DFT results

Crystal	Space group	Case	Method	Remark	Result
tungsten disilicide (WSi₂)	I4/mmm, no. 139	randomly distributed W vacancies, 5.8 per 100 lattice sites, or 17% of the W sites, atoms at rest, averaged over directions	LDA + Kubo-Greenwood on PBEsol geometries	not checked against measurements; the cells have too few levels near the Fermi level for a sure extrapolation; the true value may be far higher, owing to localization; the host has few or slow carriers, so it may be off severalfold	residual resistivity 661 μΩ cm; residual resistivity per defect concentration 110 μΩ cm per % of sites
molybdenum disilicide (MoSi₂)	I4/mmm, no. 139	randomly distributed Mo vacancies, 3.2 per 100 lattice sites, or 10% of the Mo sites, atoms at rest, averaged over directions	r2SCAN + Kubo-Greenwood on PBEsol geometries	not checked against measurements; over 15% unsure, as the sampled cells differ; the extrapolation to zero broadening is over 20% unsure; the cells have too few levels near the Fermi level for a sure extrapolation; the true value may be far higher, owing to localization; the host has few or slow carriers, so it may be off severalfold	residual resistivity 710 μΩ cm; residual resistivity per defect concentration 220 μΩ cm per % of sites
titanium disilicide (TiSi₂)	Fddd, no. 70	randomly distributed P_Si substitutional defects, 11.9 per 100 lattice sites, or 18% of the Si sites, atoms at rest, averaged over directions	LDA + Kubo-Greenwood on PBEsol geometries	not checked against measurements; over 15% unsure, as the sampled cells differ; the extrapolation to zero broadening is over 20% unsure	residual resistivity 17.2 μΩ cm; residual resistivity per defect concentration 1.4 μΩ cm per % of sites
dinickel silicide (Ni₂Si)	Pnma, no. 62	atomic site-swapping disorder, long-range order parameter 0.51, where 1 is ordered and 0 random, atoms at rest, averaged over directions	PBEsol + Kubo-Greenwood	not checked against measurements; the lattice partly rebuilt itself on relaxing; a cell changed shape, which a film might not allow	residual resistivity 83.2 μΩ cm